{"formula": "zinc-blende InP", "case": "In monovacancy (V(In)), charge 0, spin 1/2, about Cs symmetry, nucleus: In with 3 P at 2.59 to 2.70 Å and 1 In at 3.09 Å, 3.65 Å from the atom with the most spin, mean of 2 alike", "xc": "r2SCAN on HSE06 geometries", "remark": "a lower, rearranged state exists; the state is in doubt", "Voronoi atomic spin population ρ [electrons]": 0.060}
{"formula": "Cu", "sg": "Fm3̄m", "case": "free-standing (110) nanofilm (thickness 0.25 nm), 2-atomic-layer film with current flowing along [11̄0] at 300 K", "xc": "RPBE on rescaled r2SCAN geometries", "remark": "not checked against measurements", "width-normalized ballistic conductance [G₀/nm]": 4.46, "ballistic conductance per unit cross-sectional area [×10¹⁵ S/m²]": 1.33, "per-area ballistic conductance ratio (G/A)/(G/A)_bulk": 1.19, "ratio of electrical conductivity to that of the bulk for a common constant relaxation time": 1.22}
{"formula": "CuAl2", "sg": "I4/mcm", "case": "free-standing 0.99 nm thick (110) film, 9 atomic layers, both faces Al-terminated and cut 1.35 Å above the next Al layer, with 4.9 O atoms/nm² adsorbed in an ordered layer on the top face, 300 K, current along [1-1-1]", "xc": "PBEsol on rescaled r2SCAN geometries", "remark": "not checked against measurements", "width-normalized ballistic conductance [G₀/nm]": 7.85, "ballistic conductance per unit cross-sectional area [×10¹⁵ S/m²]": 0.613, "per-area ballistic conductance ratio (G/A)/(G/A)_bulk": 0.624, "ratio of electrical conductivity to that of the bulk for a common constant relaxation time": 0.404, "ballistic conductance relative to the clean film along the same crystal direction": 0.633}
{"formula": "amorphous InGaZnO₄ generated with a cooling rate of 270 K/ps", "case": "O atom (neighbours Ga at 1.91 Å (which has 4 O), Ga at 1.94 Å (5 O), In at 2.17 Å (4 O); 3.69 Å from the defect) at interstitial H (charge -1; as H on metal; nearest metals In at 1.8 Å, Zn at 2.1 Å, In at 2.8 Å, Ga at 3.1 Å and Zn at 3.3 Å)", "xc": "HSE06 on r2SCAN geometries", "remark": "such values missed their lab check; a learned potential made the glass; usually not the lowest form at this charge; includes a lasting rearrangement of the glass", "¹⁷O quadrupole coupling C_Q (eQV_zz/h) [MHz]": 5.71, "ηQ": 0.51}
{"formula": "a 6-atom Cu cluster on bare monoclinic HfO2(-111)", "case": "lowest flat-lying form", "xc": "r2SCAN+rVV10", "minimum Cu–Cu distance within the cluster [Å]": 2.23, "distance to the nearest surface O atom [Å]": 1.93, "net Bader charge of the cluster [e]": 0.28, "Hirshfeld net spin population N↑ − N↓ of the cluster [μ_B]": 0.0, "E_adh, frozen free-cluster reference (positive = bound) [eV]": 5.59}
{"formula": "decomposition of surface-bound CH₃C(O)CC(CH₃)O to surface-bound CH₃C(O)CC(CH₂)O and hydrogen adatom on Mo(110)", "xc": "optB88-vdW//rev-vdW-DF2", "remark": "not checked against measurements", "reaction energy at infinite separation of the adsorbed species [eV]": -0.15}
{"formula": "gas-phase electron-impact dissociative ionization RhOI₂ + e⁻ → I⁺ + RhOI + 2e⁻", "xc": "r2SCAN-D4//ωB97X-D3(BJ)", "remark": "not checked against measurements; includes a large, rough spin-orbit shift", "thermodynamic threshold energy at 0 K [eV]": 12.68}
{"formula": "bare W(110)", "case": "MoO2Cl2 adsorbed on a full inhibitor layer of butanethiol (bound by BuSH → C4H9* + S* + ½ H2; 2.7 per nm²), 1.48 nm² cell", "xc": "transition-state theory on optB88-vdW//r2SCAN+rVV10", "remark": "not checked against measurements; the adsorbed precursor is ionized, so this holds only at about one per cell; with estimated vibrations", "Arrhenius E_des for intact molecular desorption at 400 °C [eV]": 0.85, "log10(k_des/s⁻¹) for molecular desorption at 250 °C": 8.2, "log10(k_des/s⁻¹) for molecular desorption at 400 °C": 10.1, "log10(k_des/s⁻¹) for molecular desorption at 550 °C": 11.2}
{"formula": "amorphous multicomponent oxide with In, Ga and Zn cations in a mole ratio of 2:1:1", "case": "O atom (bonded to 1 In, 1 Ga and 2 Zn at 1.83 to 2.19 Å), non-defective cell, melt-quench realization 4", "xc": "r²SCAN", "remark": "such values missed their lab check; a learned potential made the glass", "¹⁷O quadrupole coupling C_Q (eQV_zz/h) [MHz]": -0.92, "ηQ": 0.86}
{"formula": "atomic H adsorbed on bare bixbyite In2O3(111)", "case": "at an adsorbate coverage of 0.56 per square nanometre", "xc": "r2SCAN+rVV10", "remark": "a self-trapped state could be lower; the gap nearly closes, so it's sensitive to the cell and method", "shortest H-O bond length between adsorbate and surface [Å]": 0.96}
{"formula": "OH adsorbed on α-cristobalite SiO₂(101) with 4.9 F per nm²", "case": "adsorbed as the whole molecule, 0.61 per square nanometre", "xc": "r2SCAN+rVV10", "remark": "not checked against measurements", "adsorbate binding energy Eb (more negative = stronger binding) [eV]": -0.29}
{"formula": "wurtzite Al0.67Sc0.33N with La on 16.7% of the cation sites", "case": "(0001) film at +1% biaxial strain, one quasi-random Al24Sc16La8N48 cell, lowest unconstrained path found for polarization reversal in 48 formula units", "xc": "LDA", "remark": "not checked against measurements", "polarization switching barrier [meV per formula unit]": 29.9}
{"formula": "CCHCHCHCC adsorbed on the (100) facet of RuAl with Al as the terminating layer", "xc": "r2SCAN+rVV10//rev-vdW-DF2", "remark": "the same calculation in rev-vdW-DF2 missed its lab check", "ΔEf [CH₄(g)/H₂(g) reference] [eV]": 9.92}
{"formula": "the aqueous equilibrium [Zr(C2H3O2)(OH)3(H2O)2] + C2H4O2 ⇌ [Zr(C2H3O2)2(OH)2(H2O)] + 2 H2O", "case": "ligand, in any protonation state: acetate", "xc": "DLPNO-CCSD(T)/CBS//B3LYP-D4 plus ωB97M-V/SMD solvation with no outer waters", "remark": "not checked against measurements, and ωB97M-V/SMD's mean absolute error on binding constants is 8.1 log units", "log K value for the reaction at 25 °C": 5.5}
{"formula": "NiSi", "sg": "Pnma", "case": "Cu diffusion by exchange with a vacancy, Si-substitutional, in a pair with V_Si, axes chosen so that c > a > b", "xc": "RPBE on r2SCAN geometries", "remark": "the same calculation in r2SCAN missed its lab check", "Q at fixed vacancy concentration [eV]": 1.23}
{"formula": "a-InGaO (In:Ga = 2:1)", "case": "O vacancy (charge +1; the missing O was bonded to 2 In and 1 Ga; nearest metals In at 1.8 Å, In at 2.1 Å, Ga at 2.6 Å, Ga at 3.2 Å and Ga at 3.4 Å)", "xc": "HSE", "remark": "not checked against measurements; a learned potential made the glass", "relative energy referenced to the average of the two adjacent charge states (if positive, not stable at any Fermi level) [eV]": 1.09}
{"formula": "asymmetric 43.2° grain boundary (5 -8 4)/(-10 -2 1) (Σ35) in CsCl-type NiAl", "xc": "GGA-PBEsol", "remark": "not checked against measurements; may depend on the cell's size", "interfacial energy of the grain boundary [J/m^2]": 1.13}
{"formula": "Mo atom occupying an Ta site in amorphous Ta₄N", "case": "unweighted average over sites", "xc": "PBEsol on r2SCAN geometries", "remark": "not checked against measurements; a learned potential made the glass; some hops differ from the host atom's; sites were chosen for an easy hop of the host's atom", "Eb(solute–V_Ta), neighbouring pair, positive for attraction [eV]": -0.15, "vacancy-hop activation energy relative to Ta self-diffusion (migration barrier difference minus binding energy) [eV]": 0.42}
{"formula": "the reaction C2H5* → C2H4* + H* on N/Ti-terminated TiN(100)", "xc": "RPBE//rev-vdW-DF2", "remark": "not checked against measurements", "reaction energy at infinite separation of the adsorbed species [eV]": 0.99}
{"formula": "polar o-HfO₂ co-doped on the cation sublattice with Lu (12.5%) and Ta (12.5%)", "case": "zero stress, one Hf₂₄Lu₄Ta₄O₆₄ special quasirandom structure (SQS)", "xc": "LDA", "mean static k value at fixed strain": 21.9, "static relative permittivity εr along the long axis a at constant strain": 19.8, "εb at fixed strain (static)": 24.4, "static dielectric constant along the polar c axis at fixed strain": 21.4}
{"formula": "MgO", "sg": "Fm3̄m", "case": "S atom occupying an O lattice site (S(O)), μ_tot(q = +2) = 0 μB, μ_tot(q = +1) = 1 μB", "xc": "HSE", "remark": "from an extrapolated curve; such values missed their lab check", "E(q = +2, Req of q = +1) − E(q = +2, Req of q = +2) [eV]": 1.53}
{"formula": "a-Ta₂O₅ (4.7 OH/nm²)", "case": "reaction O-H* + Ru(tmm)(CO)3 → O-Ru(CO)3(tmm·H)* (Ru(tmm)(CO)3 = tricarbonyl(trimethylenemethane)ruthenium), 1.27 nm² of surface per supercell", "xc": "optB88-vdW//r2SCAN+rVV10", "remark": "r2SCAN+rVV10 missed its lab check on barriers; a lower path may exist; one patch of a glass that a learned potential made; the slab has a lower form", "energy barrier with respect to the adsorbed state [eV]": 1.13, "ΔE‡ relative to the separated reactants [eV]": 0.06}
{"formula": "gas-phase dissociative electron attachment e⁻ + Al(tBu)3 → Al(tBu)2⁻ + tBu", "xc": "ωB97M-V//ωB97X-D3(BJ)", "remark": "not checked against measurements", "thermodynamic threshold energy at 0 K [eV]": 1.76}
{"formula": "Si₃N₄/GaN (polar faces)", "case": "N atom (bonded to 1 H at 1.03 Å, 2 Si at 1.84 to 2.10 Å and 1 Ga at 2.03 Å; 3.4 Å from the defect's centre; 1.4 Å into the amorphous Si3N4 from the interface at the Ga face (0001) of GaN) at a Ga dangling bond (backed by three N) (charge -1; 0.5 Å into the GaN from the interface at the Ga face (0001) of GaN) in a stack", "xc": "HSE06 ΔSCF", "remark": "atoms' shifts narrowly missed their lab check; one small model of the interface; the defect has rebonded away from its first site; includes this model's interface dipole", "N 1s binding energy shift referenced to the average in the interior of defect-free GaN [eV]": 0.56}